Simulation summary

crystal & symmetry & case & method & remark & result \\
\hline
rhombohedral LaCuO$_{3}$ & - & -1.5% biaxial strain in the (10-10) plane, other dimensions held & PBEsol+DMFT & - & long-time d-shell moment in the paramagnet (maximum over sites) 0.109 μB; largest instantaneous d-shell moment m$_{inst}$ 0.942 μB; quasiparticle mass renormalization 1.302 \\
TaRu$_{5}$Si$_{4}$ & P4/mmm & - & DFT (LDA) & - & electronic density of states near the Fermi level (within about 0.2 eV) 0.361 states/eV per atom \\
Li2BaHfO4 & I-42m & on the lattice of Li2BaTiO4 & DFT-HSE06 & - & average distance from each atom to its closest neighbor 2.051 Å; average Hf-site bond length (4 nearest neighbors) 1.948 Å \\
Cd2SeTe & Pmmn & - & DFT-HSE06 & - & electronic density of states near the Fermi level (within about 0.2 eV) 0.023 states/eV per atom \\
CuNb$_{2}$Sb$_{3}$ & P-4m2 & -0.75% uniaxial strain along [001] & MN12-SX & - & electronic density of states near the Fermi level (within about 0.2 eV) 0.383 states/eV per atom \\
MgZn$_{5}$ & R32 & - & DFT-PBEsol & - & volume per atom 15 A^3/atom \\
Ru2Mo3N5 & P-6m2 & - & PET-MAD-S 1.6 (machine-learned potential) & - & volume per atom 10 A^3/atom \\
Hf$_{3}$S$_{5}$Te & P31m & - & rVV10 & - & volume per atom 25 A^3/atom \\
YGaF$_{6}$ & Fm-3m & - & SevenNet-0 (machine-learned potential) & - & E$_{f}$ -3.3 eV atom⁻¹ \\
PbWF$_{6}$ & Fm-3m & on the lattice of CaWF6 & DFT-PBEsol & without LO-TO splitting & top zone-centre optical mode 724 cm-1 \\
purple plague (AuAl$_{2}$) & Fm-3m & - & DFT (LDA) & - & electronic density of states near the Fermi level (within about 0.2 eV) 0.301 states/eV per atom; mean Fermi speed 10.96 10⁵ m/s \\
Zn$_{3}$S$_{2}$Te & Imm2 & - & PET-OMAD-S (machine-learned potential) & - & E$_{f}$ -0.6 eV atom⁻¹ \\